Computed values

monoclinic HfO2, chromium-for-hafnium substitution, charge state -1, 3 unpaired electrons; r2SCAN meta-GGA; on-site force constant of Cr (softest direction): 15.5 eV/Å²; on-site force constant of Cr (intermediate direction): 16.6 eV/Å²; on-site force constant of Cr (stiffest direction): 22.3 eV/Å²